Simulation summary

gas-phase proton-transfer reaction AlF$_{2}$I + HI → AlFI$_{2}$ + HF | ωB97X-D3(BJ) | length of the newly formed Al–I bond in the first product 2.42 Å | Mayer bond order of the new Al-I bond in the first product 1.28 | net atomic charge of Al in the first product by Hirshfeld partitioning 0.50 e | r_H–F (new bond in product 2) 0.93 Å | second-product Mayer bond order for the newly created H–F bond 0.97
SiH$_{3}$I + AlH$_{3}$ → SiH$_{4}$ + AlH$_{2}$I ligand-exchange transition state in the gas phase, via the spin-singlet route | ωB97X-D3(BJ) | bond-forming Al···I distance 2.60 Å | Mayer bond order of the developing aluminum–iodine bond 0.67